Computed values

Q: What does BEEF-vdW on rescaled rev-vdW-DF2 geometries give for atomic S on the Pd(100) surface (1.6 S atoms/nm², most stable site) (remark: the same calculation in rev-vdW-DF2 missed its lab check on pure metals)?
A: The formation energy of adsorbed S from H2S(g) with H2(g) as by-product (negative means exothermic) is -2.06 eV.

Task: estimate the BEEF-vdW on rescaled rev-vdW-DF2 geometries result for atomic Si on the Cu(100) surface (1.7 Si atoms/nm², most stable site) (remark: the same calculation in rev-vdW-DF2 missed its lab check on pure metals).
Answer: adsorption energy of Si referenced to solid Si, negative if exothermic 0.24 eV

Q: What does r2SCAN+rVV10 give for one Xe atom on free-standing monolayer h-BN with a 13-atom hole (the three rings about one B) whose 9 rim atoms each carry one H (remark: r2SCAN+rVV10 missed its lab check on the few such cases measured)?
A: The physical adsorption energy (negative = energetically favorable) is -0.215 eV and the activation barrier E_a for the physisorbed species to penetrate the sheet is 0.081 eV.

Q: What does RPBE//r2SCAN+rVV10 give for the reaction GaCH3(g) → GaCH3* (adsorption of a growth species) on clean adatom-covered Si(111)-(2×2) surface (surface cell area 1.54 nm²) (remark: not checked against measurements; includes a rearrangement of the surface)?
A: The adsorption energy E(surface + adsorbate) − E(surface) − E(free adsorbate) is -1.58 eV.

Task: estimate the rev-vdW-DF2 on r2SCAN+rVV10 geometries result for one He atom on free-standing monolayer 1H-MoS2 with a vacancy of one Mo and three of its S neighbours (cut from the upper face) (remark: r2SCAN+rVV10 missed its lab check on the few such cases measured; the defect has reconstructed, with an atom moved to another site).
Answer: E_ads in the upper-side physisorption well (negative = bound) -0.024 eV

Q: What does rev-vdW-DF2 give for atomic Si on the ferromagnetic Ni(100) surface (1.8 Si atoms/nm², most stable site) (remark: this method missed its lab check on pure metals)?
A: The adsorption energy of Si referenced to solid Si, negative if exothermic is -1.25 eV.

Task: estimate the BEEF-vdW on rescaled rev-vdW-DF2 geometries result for N/Mo(100) (lowest-energy site at a coverage of 1.3 N/nm²) (remark: the same calculation in rev-vdW-DF2 missed its lab check on pure metals; run without spin, though it may be magnetic).
Answer: adsorption energy of N relative to gas-phase NH3 − 3/2 H2 (negative = exothermic) -1.34 eV

Task: estimate the RPBE on rescaled rev-vdW-DF2 geometries result for atomic B on the Al-terminated γ-TiAl(110) surface (indices of the four-atom cell, 1.5 B atoms/nm², most stable site) (remark: the same calculation in rev-vdW-DF2 missed its lab check on pure metals).
Answer: adsorption energy of B relative to gas-phase BH3 − 3/2 H2 (negative = exothermic) -0.17 eV